Simulation summary

Q: What does G0W0@ωB97X-D3(BJ)//ωB97X-D3(BJ) give for gaseous SiCl3(NiPr2) (name: trichloro(diisopropylamino)silane)?
A: The ionization energy of occupied level 13, counted from the highest, degenerate levels grouped is 14.4 eV, the ionization energy of occupied level 14, counted from the highest, degenerate levels grouped is 15.1 eV, the ionization energy of occupied level 15, counted from the highest, degenerate levels grouped is 15.3 eV, the ionization energy of occupied level 16, counted from the highest, degenerate levels grouped is 16.0 eV, the ionization energy of occupied level 17, counted from the highest, degenerate levels grouped is 16.8 eV and the ionization energy of occupied level 18, counted from the highest, degenerate levels grouped is 17.4 eV.

Q: What does r²SCAN give for an In atom (bonded to 6 O; 3.55 Å from the defect) at interstitial H (charge -1; as H on metal; nearest metals Ga at 1.6 Å, In at 2.3 Å, In at 2.9 Å, In at 3.5 Å and In at 3.6 Å) in In-Ga-O in the amorphous phase (In:Ga at. ratio 2:1) (remark: such values missed their lab check, which had only other elements; a learned potential made the glass; usually not the lowest form at this charge; includes a lasting rearrangement of the glass; the sign means little, as η is near 1)?
A: The C_Q (e²qQ/h) of ¹¹⁵In is 196 MHz and the EFG asymmetry parameter η is 0.99.

Task: estimate the r²SCAN+rVV10 result for a free-standing α-Al$_2$O$_3$(0001) slab (corundum, R$\bar{3}$c) with 7 cation layers (indexed on a 4.8 × 4.8 × 13.0 Å cell, 2×2 cell, bare, doped with 1 La for Al per 78 Å² cell, dopants in the outermost cation layer) (remark: not checked against measurements).
Answer: solution energy (taking up hexagonal La2O3 and giving off corundum) -0.221 eV per La and ΔE$_{vac}$(doped) − ΔE$_{vac}$(undoped) with ΔE$_{vac}$ taken as dopant-side face minus far face -1.43 eV

Q: What does r²SCAN give for O diffusion along the Ir(111)/Ti-terminated TiN(111) coincidence interface (matched at 16:13 surface cells, rotated by 13.9°, TiN strained by 0.8% and 0.8%) (remark: this method missed its lab check; an idealized interface)?
A: The interstitial oxygen energy relative to the most stable oxygen state there is 0.00 eV.

Task: estimate the binary-encounter-Bethe (BEB) theory on G0W0 levels//ωB97X-D3(BJ) result for gaseous OsF (name: osmium monofluoride) (remark: not checked against measurements).
Answer: electron-impact ionization rate constant (Maxwellian EEDF, T$_e$ = 2 eV) 5.8e-16 m³/s, electron-impact ionization rate constant (Maxwellian EEDF, T$_e$ = 3 eV) 3.4e-15 m³/s, electron-impact ionization rate constant (Maxwellian EEDF, T$_e$ = 5 eV) 1.7e-14 m³/s and electron-impact ionization rate constant (Maxwellian EEDF, T$_e$ = 10 eV) 6.9e-14 m³/s

Task: estimate the r²SCAN ΔSCF on r²SCAN+rVV10 geometries result for a Mo atom (in Cl3MoO; bonded to O and 3 Cl, and to 3 Rh of the surface) of the adsorbed product of the step MoOCl4 → MoOCl3* + Cl* on adsorbate-free Rh (111) facet (coverage 1.01 per nm²) (remark: not checked against measurements; the product may have lower forms; less sure for a transition metal in a compound).
Answer: ΔBE(Mo 3d5/2) vs. Mo bonded to O and 4 Cl in MoOCl$_4$(g) (adsorbate-free surface work function added) -5.63 eV, initial-state part of the Mo 3d5/2 shift (relative to Mo bonded to O and 4 Cl in gaseous MoOCl4, after adding the adsorbate-free surface's work function) -2.36 eV and final-state (screening) part of the Mo 3d5/2 shift (relative to Mo bonded to O and 4 Cl in gaseous MoOCl4, after adding the adsorbate-free surface's work function) -3.27 eV

Q: What does HISS give for Sn on In's site next to a vacancy of O in bixbyite In2O3 (Ia-3) (on the In site with 6 O neighbours at a mean 2.19 Å, net spin 0 μB at charge +3 and 1 μB at charge +2) (remark: one charge is never the lowest (negative U); the pair isn't bound at some charges; the host also self-traps holes; such values missed their lab check)?
A: The E$_{em}$ for hole capture at q = +2 (vertical, if radiative) is 2.09 eV.

Q: What does rev-vdW-DF2 give for one carbon atom incorporated on the titanium sublattice of TiSi at 5.1 Å below the Si/Ti-terminated (210) face (axes b < c < a, C relaxes off the site) (remark: this method missed its lab check on pure metals)?
A: The energy cost of replacing one titanium atom by carbon, relative to gaseous CH$_4$ less 2 H$_2$ and to solid titanium is 5.46 eV.